Computed values

crystal; symmetry; system; method; work function Φ [eV]
Th2GaAs; I41/amd; (001) surface; r2SCAN+rVV10; 3.72